Calculated properties

crystal & space group & case & method & remark & result \\
\hline
SrMnGa2Ge & P2/m & - & r2SCAN meta-GGA & - & density of states within about 0.4 eV of the Fermi level 0.407 states/eV per atom; spin polarisation near the Fermi level 18.42 %; largest spin moment on one atom 2.257 μB \\
Ni2GaS3 & Cc & neutral S vacancy (site 3 of 3), 36-atom cell & HSE06 hybrid DFT & - & density of states within about 0.4 eV of the Fermi level 0.470 states/eV per atom \\
tetragonal Ni$_2$Sb$_2$Sr & P4/nmm & neutral nickel vacancy defect (VNi) (5-fold site), cell size N$_{atoms}$ = 30 & HSE06 hybrid DFT & - & density of states within about 0.4 eV of the Fermi level 0.416 states/eV per atom \\
tetragonal GaTi$_2$ & I4/mmm & - & BEEF-vdW & - & density of states within about 0.4 eV of the Fermi level 0.846 states/eV per atom \\
rhombohedral LaMg$_2$Ni$_9$ & R$\bar{3}$m & neutral nickel vacancy defect (VNi) (site 2 of 3), cell size N$_{atoms}$ = 36 & HISS & doubtful: the cells may be in different spin or electronic states, so their differences needn't come from the stated change & density of states within about 0.4 eV of the Fermi level 0.262 states/eV per atom; spin polarisation near the Fermi level -11.54 %; net spin moment of the cell 13.18 μB; largest spin moment on one atom 0.954 μB \\
YSc3Cu4 & P4/mmm & - & BEEF-vdW & - & density of states within about 0.4 eV of the Fermi level 0.865 states/eV per atom \\
Y2MnGa8 & Cmmm & - & DFT (PBEsol) & - & density of states within about 0.4 eV of the Fermi level 0.475 states/eV per atom; spin polarisation near the Fermi level -30.94 %; largest spin moment on one atom 1.740 μB \\
tetragonal InPd$_{12}$Y$_3$ & P4/mmm & tantalum replacing yttrium (TaY) (site 2 of 2), 1 of 6 replaced & r²SCAN+SOC & - & density of states within about 0.4 eV of the Fermi level 0.463 states/eV per atom \\
tetragonal Al$_2$PtYZn & I4mm & neutral hydrogen interstitial ($\mathrm{H_{i}}$), cell size N$_{atoms}$ = 25 & TM & - & density of states within about 0.4 eV of the Fermi level 0.472 states/eV per atom \\
Ca2PdIn & P4/mmm & neutral Ca-on-Pd antisite, 32-atom cell & HSEsol & - & density of states within about 0.4 eV of the Fermi level 0.469 states/eV per atom \\
tetragonal GaGeLaZn$_2$ & P4/nmm & neutral gallium vacancy defect (VGa), cell size N$_{atoms}$ = 40 & r²SCAN+D3(BJ)-ATM+SOC & - & density of states within about 0.4 eV of the Fermi level 0.242 states/eV per atom \\
monoclinic BaCaLa$_2$Rh & P2/m & scandium replacing calcium (ScCa), 1 of 6 replaced & HSE06 hybrid DFT & - & density of states within about 0.4 eV of the Fermi level 0.788 states/eV per atom \\